Calculated properties

Ba$_{3}$P$_{2}$O$_{8}$(0001) [R-3m] with a B$_{13}$C$_{2}$(0001) [R-3m] overlayer; r2SCAN+rVV10; minimum atom–atom distance between film and substrate: 1.53 Å; interface dipole: 3.62 eV
Cmcm ZrSi(010) on R-3m KSmS2(10-14); r2SCAN+rVV10 with HSE06 band edges (remark: this method failed a lab check: a barrier's change between two metals on one substrate; 4f levels left out); Schottky barrier height for electrons: 1.05 eV; Schottky barrier height for holes: 2.04 eV
Ta2Si on AlN(000-1); r2SCAN with HSE06 band edges (remark: this method failed its lab check); Schottky barrier height for electrons: 2.29 eV; Schottky barrier height for holes: 3.32 eV
amorphous Mg0.7Al0.3O1.15 on 4H-SiC; dielectric-dependent PBE0 (remark: a learned potential made the glass); computed electronic band gap of the insulating layer: 6.147 eV